Calculated properties

[revTPSS] W2GeSi3 [P2/m], neutral Ge-on-Si antisite (next to 1 Ge, 4 Si and 5 W), 24-atom cell: density of states within about 0.4 eV of the Fermi energy = 0.153 states/eV per atom
[LDA (VWN)] Ni8PtFe3 [Pmmm]: density of states within about 0.4 eV of the Fermi energy = 0.956 states/eV per atom, spin polarisation in the vicinity of the Fermi level = -52.95 %, largest local magnetic moment (spin contribution) = 2.811 μB
[PBEsol] ordered Hf0.25Zr0.5Ti0.25N [Cmmm]: density of states within about 0.4 eV of the Fermi energy = 0.385 states/eV per atom
[PBEsol] ZrAs2 [Pnma]: density of states within about 0.4 eV of the Fermi energy = 0.192 states/eV per atom
[SCAN] Pb5Sb [R32]: density of states within about 0.4 eV of the Fermi energy = 0.525 states/eV per atom
[PBE] MnCoBiSb3 [Pm]: density of states within about 0.4 eV of the Fermi energy = 0.560 states/eV per atom, spin polarisation in the vicinity of the Fermi level = -27.48 %, largest local magnetic moment (spin contribution) = 2.535 μB
[vdW-DF2] WTiCS [P-6m2], neutral V_W defect, 32-atom supercell: density of states within about 0.4 eV of the Fermi energy = 0.426 states/eV per atom
[PBE+D3(BJ)] ordered Ta0.75Nb0.25S2 [Pmm2], neutral V_Ta defect (site 1 of 3), 24-atom supercell: density of states within about 0.4 eV of the Fermi energy = 0.590 states/eV per atom
[PBE] Ga3AsSb2 [P3m1], S_Sb defect (site 1 of 2), biaxially strained by +3% in the (0001) plane ({111} in cubic notation), substituted fraction 1/8 (remark: doubtful): density of states within about 0.4 eV of the Fermi energy = 0.119 states/eV per atom
[PBEsol] AlZnIr4B4 [C2/m], neutral V_B defect (site 1 of 2), 30-atom supercell (remark: doubtful: the average over energy may be far from the value at the Fermi level itself, and can even change the other way): density of states within about 0.4 eV of the Fermi energy = 0.199 states/eV per atom
[PBEsol] HfZrCN [R3m], O substituting for N, 14.3% O: density of states within about 0.4 eV of the Fermi energy = 0.239 states/eV per atom
[r2SCAN] Ta2CP [P4/mmm]: density of states within about 0.4 eV of the Fermi energy = 0.430 states/eV per atom
[vdW-DF-C09] ZrN [P63/mmc], B_N defect, 1-in-18 doping, with +0.8% equibiaxial strain parallel to (0001): density of states within about 0.4 eV of the Fermi energy = 0.282 states/eV per atom
[PBE] LTO CuLa2O4: density of states within about 0.4 eV of the Fermi energy = 0.154 states/eV per atom
[LDA] 1T-TiSe2, neutral H_i defect, 27-atom supercell: density of states within about 0.4 eV of the Fermi energy = 0.353 states/eV per atom
[LDA] ZnCuBaAs2 [I-4m2]: density of states within about 0.4 eV of the Fermi energy = 0.399 states/eV per atom
[r2SCAN] Ru2WN3 [P3m1], neutral W vacancy (site 2 of 2), 48-atom cell: density of states within about 0.4 eV of the Fermi energy = 0.549 states/eV per atom
[r2SCAN] B20 RhGe, Sn_Ge defect, 1-in-16 replacement: density of states within about 0.4 eV of the Fermi energy = 0.275 states/eV per atom
[rev-vdW-DF2] MoTaS3Se [P3m1], As_S defect (site 3 of 3), with 16.7% arsenic (remark: doubtful: the average over energy may be far from the value at the Fermi level itself, and can even change the other way): density of states within about 0.4 eV of the Fermi energy = 0.391 states/eV per atom
[PBE+D3(BJ)] In3Ag7 [P3m1], Sn_In defect (site 3 of 3), with 16.7% tin: density of states within about 0.4 eV of the Fermi energy = 0.320 states/eV per atom
[PBEsol] MoN [P3m1]: density of states within about 0.4 eV of the Fermi energy = 0.537 states/eV per atom
[PW91] AlWZrC [P-6m2], neutral V_C defect, 32-atom supercell: density of states within about 0.4 eV of the Fermi energy = 0.572 states/eV per atom
[r2SCAN] PdAs2 [Pa-3]: density of states within about 0.4 eV of the Fermi energy = 0.221 states/eV per atom
[PW91] InBAsBi [R3m]: density of states within about 0.4 eV of the Fermi energy = 0.072 states/eV per atom
[PBE] Fe2S3 [R-3c], neutral V_Fe defect, 30-atom supercell (remark: doubtful): density of states within about 0.4 eV of the Fermi energy = 0.747 states/eV per atom, spin polarisation in the vicinity of the Fermi level = -5.15 %, net spin magnetization integrated over the cell = 1.936 μB, largest local magnetic moment (spin contribution) = 1.008 μB
[PBE] Al4Ba [I4/mmm], at a (001) biaxial strain of +1.5%: density of states within about 0.4 eV of the Fermi energy = 0.285 states/eV per atom
[LDA] InGaSb2 [Cm], Pb substituting for Ga (6-fold site), 1 in 8: density of states within about 0.4 eV of the Fermi energy = 0.422 states/eV per atom
[r2SCAN+rVV10] Ta3Fe [Fm-3m]: density of states within about 0.4 eV of the Fermi energy = 0.862 states/eV per atom, spin polarisation in the vicinity of the Fermi level = -18.51 %, largest local magnetic moment (spin contribution) = 2.212 μB
[PBEsol] TaTiSi4 [F222], neutral Ti_Ta defect, 36-atom supercell: density of states within about 0.4 eV of the Fermi energy = 0.278 states/eV per atom
[PBEsol] FeCrCs2Cl6 [C2/m] (remark: doubtful): density of states within about 0.4 eV of the Fermi energy = 0.532 states/eV per atom, spin polarisation in the vicinity of the Fermi level = -14.92 %
[PBEsol] InAgTe2 [R3m], neutral V_Te defect (next to 1 Ag and 3 In), 28-atom supercell: density of states within about 0.4 eV of the Fermi energy = 0.399 states/eV per atom
[PBEsol] Ti2CGe MAX phase: density of states within about 0.4 eV of the Fermi energy = 0.398 states/eV per atom